DFT results

CH2NH adsorbed on Ni-terminated δ-Ni2Si(100) (axes b < a < c)
functional: RPBE//rev-vdW-DF2
remark: the same calculation in rev-vdW-DF2 missed its lab check
ΔE_ads (negative for stable adsorption): -0.81 eV
formation energy (gas-phase references: CH4, NH3, H2): 1.65 eV

V_O in amorphous In-Ga-Zn-O (In:Ga:Zn = 4:1:1 at. ratio), 174-atom sample no. 5
functional: HSE06 + transition-state theory with r2SCAN prefactors
remark: a learned potential made the glass; not checked against measurements; the highest saddle's energy is only estimated; a lower path may be missing
log₁₀(D / cm² s⁻¹) in charge state +2 at 100 °C: -22.4
log₁₀(D / cm² s⁻¹) in charge state +2 at 200 °C: -17.6
log₁₀(D / cm² s⁻¹) in charge state +2 at 300 °C: -14.6
log₁₀(D / cm² s⁻¹) in charge state +2 at 400 °C: -12.4

the reaction SiCl3OH* → SiCl3* + OH* on Si-terminated tetragonal WSi2(112)
functional: RPBE//rev-vdW-DF2
remark: not checked against measurements
reaction energy with each species adsorbed separately: -1.09 eV

gas-phase dissociative electron attachment e⁻ + FeCp(CO) → FeCp⁻ + CO
functional: B2GP-PLYP-D3(BJ)//ωB97X-D3(BJ)
remark: not checked against measurements; spin-contaminated
thermochemical threshold at 0 K: 0.84 eV

amorphous In-Ga-Zn oxide (In:Ga:Zn = 5:1:3), O atom (neighbours Ga at 1.84 Å (which has 4 O), Zn at 1.96 Å (4 O), In at 2.01 Å (5 O); 2.9 Å from the defect) at an O vacancy holding one H (charge +1; as H on metal; the missing O was bonded to 2 In and 2 Zn; nearest metals Zn at 1.7 Å, In at 2.5 Å, In at 2.7 Å, Zn at 2.8 Å and Ga at 3.1 Å)
functional: DFT (r2SCAN)
remark: not checked against measurements; a learned potential made the glass; includes a lasting rearrangement of the glass; without the cell's charged background, about 0.2 eV higher per unit of positive charge; with the core hole its sign may differ
O 1s BE shift (initial state only) vs. mean O BE of the defect-free film: -0.26 eV
initial-state oxygen 1s core-electron binding energy minus that of the same atom without the defect: -0.52 eV

ZnO (P63mc) with Sc on 6.25% of the Zn sites (2.6×10²¹ cm⁻³), periodic array of neutral dopants, at the undoped r2SCAN lattice, no spin-orbit coupling
functional: DFT (r2SCAN)
remark: not checked against measurements
number of free electrons per dopant atom: 1

dissociative electron capture by gaseous YCl2Br to give YClBr + Cl⁻
functional: B2GP-PLYP-D3(BJ)//ωB97X-D3(BJ)
remark: not checked against measurements
thermochemical threshold at 0 K: 1.71 eV

regular O atom near the interface of amorphous Al2O3 on ZnO(11-20), 0.5 Å into the amorphous Al2O3 from interface 1, total charge +1, reaction: O-H → H on another O, sought towards the channel's middle
functional: HSE06 + transition-state theory with a kT/h prefactor
remark: one path at one site in one model; not checked against measurements
log10 of the forward rate constant (s⁻¹) from the ZPE-corrected barrier at 125 °C: 9.5
log10 of the forward rate constant (s⁻¹) from the ZPE-corrected barrier at 400 °C: 11.1

Ge–Si bond cleavage in Ge(OH)3-SiH3 (a cluster model of SiGe) by HF2⁻ in aqueous solution, 3 further explicit waters, etchant at 1 mol/L, associative path
functional: ωB97M-V/SMD//B3LYP-D4
remark: this method missed its lab check
E_elec(RC) rel. to isolated reactants: -58.4 kJ mol⁻¹
E_el(TS1, Ge-F formation) − E_el(separated reactants): -31.7 kJ mol⁻¹
electronic energy ΔE of the first intermediate (an adduct) with the separated reactants as zero: -49.8 kJ mol⁻¹
electronic energy of the second transition state (Ge–Si bond breaking) with respect to the isolated reactants: 86.9 kJ mol⁻¹
ΔE_elec of INT2 (bond broken, new group on the center) vs. separated reactants: 83.3 kJ mol⁻¹
E(TS3) − E(separated reactants) for the step with 2 H transfers: 110.7 kJ mol⁻¹

F/Si(100)-(2×1) with F-Si-Si-F dimers, etch step (*Si)2(*SiF)SiF + H2O(g) + H2O(g) → (*Si)2(*SiF)Si(OH) + HF(g) + H2O(g) (H2O replacing F, with a second H2O as the proton's relay), 1.18 nm² cell
functional: r2SCAN+rVV10
ZPVE correction to ΔE_coads of the two molecules in the pre-reaction state: 0.15 eV
change in zero-point energy from isolated reactants to isolated products: -0.02 eV

a-InGaZnO (In:Ga:Zn = 5:1:6), O atom (bonded to 2 In and 2 Zn; 2.91 Å from the defect) at an O vacancy holding two H (charge 0; as two H on metals; the missing O was bonded to 1 In and 3 Zn; nearest metals Zn at 1.9 Å, Zn at 1.9 Å, In at 2.1 Å, Zn at 2.2 Å and In at 3.6 Å)
functional: LAK on r2SCAN geometries
remark: such values missed their lab check; a learned potential made the glass
¹⁷O C_Q: 1.71 MHz

Ruddlesden-Popper phase Ca2HfO4, (001) film at -2% biaxial strain, space group Pbca
functional: r2SCAN+rVV10
remark: not checked against measurements
effective coordination number (ECN) of hafnium: 6
maximum hafnium offset with respect to its site in the ideal structure: 0.00 Å
maximum oxygen offset with respect to its site in the ideal structure: 0.60 Å

the gas-phase dissociation Hacac → CH3CCHC(O)CH3 + OH, parent molecule: acetylacetone (enol)
functional: B2GP-PLYP-D3(BJ)//ωB97X-D3(BJ)
remark: not checked against measurements
BDE(0 K): 5.11 eV

isolated neutral Zn–Se atom pair, lowest electronic state found
functional: scalar-relativistic r2SCAN
ε_HOMO(R = 0.25 Å): -2.02 eV
ε_HOMO(R = 0.3 Å): -2.85 eV
ε_HOMO(R = 0.35 Å): -5.40 eV
ε_HOMO(R = 0.4 Å): -4.35 eV
ε_HOMO(R = 0.45 Å): -3.65 eV
ε_HOMO(R = 0.5 Å): -2.45 eV

NH3 adsorbate on the clean (111) surface of gold, coverage 0.86 per nm², intact
functional: r2SCAN+rVV10
remark: this method missed its lab check; the real surface's reconstruction is left out
binding energy to the surface (negative if bound): -0.67 eV

diffusion of subsurface B toward the Ta(110) surface, 1.6 B atoms/nm², from its most stable site up to 2.15 Å deep to that on the surface
functional: RPBE + harmonic transition-state theory on rescaled rev-vdW-DF2 geometries and vibrations
remark: not checked against measurements
log10 of the rate coefficient in 1/s at 200 °C: 2.5
log10 of the rate coefficient in 1/s at 300 °C: 4.3
log10 of the rate coefficient in 1/s at 400 °C: 5.7

encounter complex for gas-phase conversion of AlH(CH3)2 and Zn(C2H5)2 into AlH(C2H5)(CH3) and Zn(C2H5)(CH3) by ligand exchange, singlet
functional: r2SCAN-D4//ωB97X-D3(BJ)
remark: not checked against measurements
H(298 K) − ΣH(free reactants, 298 K): -97.0 kJ mol⁻¹

InGaZnO4 (amorphous, quench rate = 270 K/ps), Zn atom (bonded to 4 O; to 5 O without the defect; 2.47 Å from the defect) at interstitial H (charge -1; as a hydroxyl; nearest metals Zn at 2.5 Å, In at 2.5 Å, In at 2.7 Å, Zn at 2.7 Å and Zn at 2.8 Å)
functional: DFT (r2SCAN)
remark: not checked against measurements; a learned potential made the glass; the structure isn't a minimum in HSE06; it may ionize in a larger cell; metals trap two of the electrons, and in HSE06 such forms are almost never as stable as charge +1; includes a lasting rearrangement of the glass; without the cell's charged background, about 0.2 eV higher per unit of positive charge; with the core hole its sign may differ
Zn 1s BE shift (initial state only) vs. mean Zn BE of the defect-free film: 0.60 eV
initial-state zinc 1s core-electron binding energy minus that of the same atom without the defect: 0.25 eV

perovskite SrTiO3, (110) film clamped to the lattice of LaNiO3, space group Imm2, pseudocubic axes a ≤ b, single domain at 0 K and fixed strain
functional: DFT-PBEsol
remark: the same calculation in r2SCAN+rVV10 missed its lab check; functionals disagree over twofold along one direction; functionals disagree on whether it's polar; the cell is polar, so this may be a frozen ferroelectric's response; omits the quantum motion that keeps real SrTiO3 non-polar
directionally averaged static relative permittivity ε_r: 260
static k value in the film thickness direction: 298
static dielectric constant along a: 331
static dielectric constant along b: 345
static permittivity parallel to the c axis: 104

reaction Al(CH3CH(CH2)CH3)3* + Co(tmeda)Cl2* → Al(CH3CH(CH2)CH3)3Cl* + Co(tmeda)Cl* on Al/Co-terminated CoAl(110), tmeda: tetramethylethylenediamine
functional: rev-vdW-DF2
remark: this method missed its lab check; only an estimate, as no saddle converged; the top lies below the separated reactants or products
reaction barrier referenced to the separately adsorbed reactants: -0.08 eV

rutile TiO2 with 2 Ti replaced by Nd and 1 oxygen vacancy in a supercell of 12 formula units, lowest arrangement found, stress-free, space group P1
functional: r2SCAN+rVV10
remark: not checked against measurements; the rutile cell is partly reconstructed; the rutile cell can't hold a distortion that may lower it; 4f levels left out
oxygen character of the valence-band-edge states: 0.97
Ti weight at the conduction band minimum (CBM): 0.91
O weight at the conduction band minimum (CBM): 0.07

the gas-phase dissociative electron attachment e⁻ + AuF3 → AuF2 + F⁻
functional: CCSD(T)//ωB97X-D3(BJ)
remark: not checked against measurements
thermochemical threshold at 0 K: -1.44 eV

silanol-terminated SiO2(101) in the α-cristobalite structure, α_OH = 4.9 OH/nm² (single silanols only), reaction O-GaEt2* + H2O → O-GaEt(OH)* + C2H6 (co-reactant's ligand exchange; following O-H* + GaEt3 → O-GaEt2* + C2H6; the grafted Ga is bonded to one O and one OH of the surface), 1.63 nm² cell
functional: r2SCAN+rVV10
remark: this method missed its lab check on barriers
activation barrier relative to the adsorbed state: 1.14 eV
apparent barrier referenced to separated reactants: 0.22 eV
activation energy of the reverse reaction starting from the adsorbed products: 1.12 eV

one extra Na atom in carbon-doped silicon oxide (SiCOH) with a 1:3 methyl-to-Si ratio, charge +1, Fermi level at mid-gap, mean over cells' lowest sites
functional: PBEsol on r2SCAN geometries
remark: not checked against measurements; the glass is a bond-switching model
formation energy with μ_Na = E(bulk Na): -1.29 eV
solution energy referenced to the isolated Na atom: -2.45 eV

gas-phase reaction Al(N(CH3)2)2(acac) → Al(N(CH3)2)2 + acac, acac: acetylacetonate
functional: optB88-vdW//PBE0-D3(BJ)
remark: not checked against measurements
reaction enthalpy at 298 K: 539.6 kJ mol⁻¹

gaseous TaF5(SMe2), name: (dimethyl sulfide)pentafluorotantalum
functional: ωB97M-V without VV10//ωB97X-D3(BJ)
μ: 5.13 D

an isolated pair of neutral Cr and Br atoms, lowest electronic state found, head-on collision, by centre-of-mass energy
functional: scalar-relativistic CCSD(T)
remark: not checked against measurements
apsis of the collision at 1 eV: 1.758 Å
apsis of the collision at 3 eV: 1.683 Å
apsis of the collision at 10 eV: 1.523 Å
apsis of the collision at 30 eV: 1.303 Å
apsis of the collision at 300 eV: 0.797 Å
apsis of the collision at 1000 eV: 0.555 Å

clean (110) surface of tungsten, C atom (bonded to 2 H and 2 C) of intact adsorbed EtCOOH, coverage 0.88 per nm²
functional: r2SCAN on r2SCAN+rVV10 geometries
initial-state Bader charge of C (no core hole): 0.03 e
Bader charge of C with the core hole (hole charge included): -1.07 e
adsorbate's uptake of Bader electrons in response to core ionisation (overstates the charge transfer): 0.47

NH3/β-Ga2O3(010) adsorption system, bare surface, coverage 0.73 per nm², intact
functional: RPBE-D3//r2SCAN+rVV10
remark: the surface is metastable, as it has a lower form
binding energy to the surface (negative if bound): -1.67 eV

isolated Mo adatom on Cu(100) with 25% Co in the top layer
functional: RPBE
remark: the same calculation in r2SCAN+rVV10 missed its lab check on metal adatoms; functionals disagree on its spin; the added element's arrangement is assumed
adsorption energy relative to the free atom (negative = bound): -2.871 eV

free-standing (110) film of 10 cation layers cut from zinc blende (F-43m) AlN, indexed on a 4.4 × 4.4 × 4.4 Å cell, 2×2 cell, with 3 HF taken up on each face per 54 Å² cell
functional: r2SCAN+rVV10
remark: not checked against measurements
⟨d(F–cation)⟩ for surface F bound to 1 cation: 1.67 Å
average atoms-in-molecules (AIM) charge per surface F atom bonded to 1 cation: -0.86 e
average bond length d_avg of surface N coordinated to 3 metal atoms: 1.79 Å
Bader partial charge averaged over surface nitrogen atoms bridging 3 cations: -2.31 e
mean cation–NH bond distance for 3-fold coordinated NH at the surface: 1.89 Å
mean Bader charge q_B of surface NH species shared by 3 metal centres: -1.60 e

amorphous In-Zn oxide (In:Zn = 2:1), In atom (bonded to 6 O; 3.80 Å from the defect) at an O vacancy holding one H (charge +1; as H on metal; the missing O was bonded to 3 In; nearest metals In at 2.0 Å, In at 2.1 Å, In at 2.8 Å, In at 3.3 Å and In at 3.7 Å)
functional: LAK on r2SCAN geometries
remark: such values missed their lab check, which had only other elements; a learned potential made the glass
¹¹⁵In NQCC (C_Q): -290 MHz